First-principles data

Task: estimate the SevenNet-0 (machine-learned potential) result for the tetragonal Ti2FeIn (110) surface (P4/mmm) (thickness t = 4.1 Å).
Answer: E_surf 1.53 J/m²

Task: estimate the MS1 result for the rhombohedral Pb5Se2Te3 (11-20) surface (R-3m) (thickness t = 8.9 Å) (remark: doubtful: it includes the strain energy of another functional's geometry).
Answer: E_surf 0.24 J/m²

Task: estimate the rMS-RPBEl result for the orthorhombic In2AlAs3 (110) surface (C2221) (thickness t = 16.9 Å).
Answer: EA 3.60 eV

Q: What does PBEsol give for the tetragonal EuFCl (100) surface (P4/nmm) (thickness t = 6.0 Å)?
A: The magnetic moment per atom is 2.33 μ_B/atom.

Q: What does r²SCAN give for a Ga dopant on a Sb site (4-fold site) in orthorhombic Sr2Ir4InSb3 (C222) (on 1 of 9 sublattice sites)?
A: The lattice parameter a is 6.242 Å, the length of lattice vector b is 6.238 Å, the c is 11.12 Å, the mean dopant-site bond length (CN = 4) is 2.614 Å and the change in cell volume per atom is -1.090 %.

Q: What does PBEsol give for the (110) surface of InGeI3 (Cmcm) (12.4 Å film)?
A: The EA is 3.85 eV.

Q: What does WC give for orthorhombic InGaSb2 (C222)?
A: The mean density of states in a window of roughly ±0.4 eV centred on E_F is 0.427 states/eV per atom.

Task: estimate the PBEsol result for a neutral vacant Cu site (12-fold site) in tetragonal Zr5Cu3 (P4/mmm) (32-atom cell, Cu-rich growth conditions) (remark: doubtful: the cells may differ in a second way, such as a distortion that only some of them made, so their differences needn't come from the stated change).
Answer: formation energy E_f 1.06 eV

Q: What does r²SCAN give for monoclinic Sc2Zr2Fe2SiGe3 (Cm)?
A: The V/N is 16.6 Å^3/atom.

Q: What does LDA give for monoclinic Na2BaSrB2O6 (Cm)?
A: The calculated electronic band gap is 3.66 eV.

Task: estimate the r2SCAN+rVV10 result for a neutral N vacancy in Zr4InN (P2/m) (24-atom cell, from the pure elements) (remark: doubtful: it includes the strain energy of another functional's geometry).
Answer: formation energy E_f 4.31 eV

Task: estimate the r2SCAN+D3(BJ) result for the monoclinic Cd2HgTe3 (010) surface (Cc) (thickness t = 20.7 Å).
Answer: EA 4.33 eV

Q: What does PBEsol give for a neutral vacant B site (next to 6 Ir) in hexagonal Pu2Ir3Rh3B4 (P6/mmm) (cell size N_atoms = 24)?
A: The mean radial displacement of the defect's first coordination shell (positive outward) is -0.032 Å and the largest atomic shift in the host crystal is 0.114 Å.

As measured, Si (phase not stated) has a smallest direct gap of 3.4 eV (4.2 K, at Γ point).
Task: estimate the HSE06 result for Si (P21/m).
Answer: calculated minimum direct band gap 0.776 eV

Task: estimate the HSE12 result for monoclinic Cu2HgSnS2Te2 (C2).
Answer: mean density of states in a window of roughly ±0.4 eV centred on E_F 0.005 states/eV per atom

Q: What does GAM give for hexagonal TaIrCo (P63/mmc)?
A: The K_0 is 266 GPa.